Computed values

- Y₄Zn₃In [R3̄m, no. 166], -2% biaxial strain in the (11-20) plane: r2SCAN c 24.61 Å, mass density 6.012 g/cm^3, average nearest-neighbor distance ⟨d_NN⟩ 2.997 Å, minimum first-shell distance around Zn 2.965 Å, largest Zn–ligand distance in the first coordination shell 3.609 Å, out-of-plane strain normal to (112̄0) 1.173 %